First-principles data

| formula | system | method | remark | longitudinal sound speed along c at open circuit [km/s] |
|---|---|---|---|---|
| Mg/Mo co-substituted wurtzite GaN with cation-site fractions of 25% Mg and 8.33% Mo | zero pressure, one Ga32Mg12Mo4N48 SQS | r2SCAN+rVV10 | not checked against measurements; the gap is narrow, which makes responses unsure | 7.40 |
| Mg/Ta co-substituted wurtzite AlN with cation-site fractions of 16.7% Mg and 8.33% Ta | (0001) film, -2% epitaxial strain, one Al36Mg8Ta4N48 SQS supercell | DFT (PBEsol) | not checked against measurements | 9.05 |
| wurtzite GaN with Mg on 16.7% of the cation sites and Zr on 16.7% of the cation sites | stress-free, one quasi-random Ga32Mg8Zr8N48 cell | DFT (r2SCAN) | not checked against measurements | 7.07 |
| scandium-doped wurtzite GaN (33.3% of cation sites) | (0001) film, 0% epitaxial strain, one Ga32Sc16N48 SQS supercell | DFT (r2SCAN) | not checked against measurements | 7.13 |
| indium-doped wurtzite Ga0.75Sc0.25N (16.7% of cation sites) | zero pressure, one Ga28Sc12In8N48 SQS | r2SCAN+rVV10 | not checked against measurements | 6.93 |
| wurtzite AlN with Zn on 16.7% of the cation sites and Zr on 16.7% of the cation sites | stress-free, one quasi-random Al32Zn8Zr8N48 cell | DFT (r2SCAN) | - | 8.40 |
| wurtzite Al0.67Sc0.33N with Mg on 4.17% of the cation sites and Si on 4.17% of the cation sites | stress-free, one quasi-random Al28Sc16Si2Mg2N48 cell | DFT (r2SCAN) | - | 8.76 |
| wurtzite Al0.67Sc0.33N with Si on 8.33% of the cation sites and C on 8.33% of the anion sites | zero pressure, one Al28Sc16Si4C4N44 SQS | DFT (r2SCAN) | - | 8.94 |